DFT results

DFT (r2SCAN) predicts that a Cd substitutional on Al in CuAlSTe (space group #24) (1 in 8) has a calculated widest gap near the Fermi level of 1.067 eV and a calculated gap between filled and empty levels of 0.000 eV.
r²SCAN0 gives a Ti substitutional on Si in ilmenite-type ZnSiO3 (space group #148) (1 in 8) a calculated widest gap near the Fermi level of 6.292 eV and a calculated gap between filled and empty levels of 6.292 eV.
hybrid DFT (HSE06) gives a sheet of CoCl3 a calculated widest gap near the Fermi level of 3.623 eV and a calculated gap between filled and empty levels of 3.623 eV.
DFT (LDA) predicts that a Si substitutional on Al in Ag2TlAlS4 (space group #82) (1 in 4) has a calculated widest gap near the Fermi level of 1.093 eV and a calculated gap between filled and empty levels of 0.000 eV.
hybrid DFT (HSE06) gives Cd substituting for Al in RbAlC2O6 (space group R-3) (1 in 4) a calculated widest gap near the Fermi level of 5.887 eV, a calculated gap between filled and empty levels of 0.189 eV, a net spin moment of the cell of 1 μB and a largest spin moment on one atom of 0.088 μB.
DD-r²SCANH predicts that a neutral Sr vacancy (5-fold site) in SrSnO3 (space group C2221) (40-atom cell) (remark: doubtful) has a calculated widest gap near the Fermi level of 3.606 eV. Measurements on undoped SrSnO3 (perovskite, Pnma) find an optical gap of 4.06 eV.
hybrid DFT (HSE06) gives a neutral missing Ag atom in CsRbAgSb (space group #11) (32-atom cell) a calculated widest gap near the Fermi level of 1.297 eV and a calculated gap between filled and empty levels of 0.000 eV.
hybrid DFT (HSE06) predicts that a Te substitutional on P (4-fold site) in RbZn4P3 (space group #166) (1 in 12) has a calculated widest gap near the Fermi level of 0.873 eV and a calculated gap between filled and empty levels of 0.000 eV.
PBE0 gives a neutral missing Zn atom (site 3 of 5) in MgZn5S2Se4 (space group #8) (24-atom cell) (remark: doubtful: the run may have ended in a false, metastable or unconverged electronic or spin state) a calculated widest gap near the Fermi level of 2.719 eV, a calculated gap between filled and empty levels of 0.000 eV, a net spin moment of the cell of 0.500 μB and a largest spin moment on one atom of 0.164 μB.
RS-DDH predicts that a neutral missing Te atom (site 1 of 2) in W3Se2Te4 (space group #187) (36-atom cell) (remark: doubtful) has a calculated widest gap near the Fermi level of 0.590 eV and a calculated gap between filled and empty levels of 0.590 eV.
DFT (r2SCAN) gives Ga substituting for Tl in KTlO2 (space group R-3m) (1 in 13) a calculated widest gap near the Fermi level of 1.335 eV and a calculated gap between filled and empty levels of 1.335 eV.
mBEEF predicts that a Cu substitutional on Ta in LaTaO4 (space group #36) (1 in 4) has a calculated widest gap near the Fermi level of 2.953 eV and a calculated gap between filled and empty levels of 0.457 eV.
DFT (r2SCAN) predicts that a Pb substitutional on Tl in Tl2ReCl6 (space group #225) (1 in 8) (remark: not the ground state; doubtful: the cell's symmetry or starting geometry may have kept it from a lower structure) has a calculated widest gap near the Fermi level of 1.355 eV and a calculated gap between filled and empty levels of 0.000 eV.
GW (G0W0@HSE06) predicts that Y3MnAlPS6 (space group #1) (far pair) (remark: not the ground state) has a calculated widest gap near the Fermi level of 1.070 eV and a calculated gap between filled and empty levels of 1.070 eV.
HSE06+D3(BJ) predicts that a neutral Se vacancy (site 3 of 3) in Zr2Se3Te (space group C2/m) (36-atom cell) has a calculated widest gap near the Fermi level of 0.659 eV and a calculated gap between filled and empty levels of 0.000 eV.
DFT-PBEsol predicts that a neutral missing Sr atom (site 1 of 2) in Sr8AuAs5 (space group #82) (28-atom cell) (remark: doubtful: the moment doesn't fit the electron count, so bands are partly filled on this k-mesh) has a calculated widest gap near the Fermi level of 0.803 eV and a calculated gap between filled and empty levels of 0.000 eV.
BLYP+D3 predicts that a neutral missing Sr atom in Sr2TlSbO6 (space group #148) (30-atom cell) has a calculated widest gap near the Fermi level of 0.797 eV and a calculated gap between filled and empty levels of 0.000 eV.
hybrid DFT (HSE06) predicts that an Al substitutional on B in CsB3H3 (space group #225) (1 in 24) has a calculated widest gap near the Fermi level of 4.510 eV and a calculated gap between filled and empty levels of 4.510 eV.
GW (G0W0@r²SCAN) gives Pd substituting for Ge in alpha-quartz GeO2 (space group P3121) (1 in 9) a calculated widest gap near the Fermi level of 2.803 eV and a calculated gap between filled and empty levels of 2.803 eV. In experiments on undoped GeO2 (hexagonal, quartz type, P3121), the band gap is 6.6 eV.
MS0 gives a Si substitutional on Ga in CsGaSe2 (space group #15) (1 in 8) a calculated widest gap near the Fermi level of 2.656 eV and a calculated gap between filled and empty levels of 0.000 eV.
DFT-PBEsol gives a Si substitutional on O in rutile SnO2 (1 in 16) a calculated widest gap near the Fermi level of 1.071 eV and a calculated gap between filled and empty levels of 0.000 eV. As measured, SnO2 (P42/mnm) has a band gap of 3.5 eV (n-type electrode).
WC gives Pb substituting for Bi in YTl2BiS4 (space group P2/m) (1 in 4) a calculated widest gap near the Fermi level of 0.741 eV and a calculated gap between filled and empty levels of 0.000 eV.
DFT (LDA) predicts that Sr substituting for K in KYRuH6 (space group F-43m) (1 in 8) has a calculated widest gap near the Fermi level of 2.112 eV and a calculated gap between filled and empty levels of 0.000 eV.
hybrid DFT (HSE06) gives a Bi substitutional on Se (site 1 of 3) in Ag3PSe4 (space group #31) (1 in 16) (remark: doubtful: this method may have relaxed the cell to another structure than the given one) a calculated widest gap near the Fermi level of 0.798 eV, a calculated gap between filled and empty levels of 0.798 eV, a net spin moment of the cell of 1 μB and a largest spin moment on one atom of 0.278 μB.